Formula & Space group & Method & Atomic volume [Å^3/atom] \\
\hline
ZrVSnSe$_6$ & Cm & rVV10 & 24.8 \\
Cu2HgSiSeSTe2 & Cm & PET-MAD-S 1.6 (machine-learned potential) & 24.5 \\
ZrTa$_5$NiGe$_2$ & Amm2 & PET-OMat-S (machine-learned potential) & 17.2 \\
Bi2S2Se & Immm & r2SCAN meta-GGA & 30.1 \\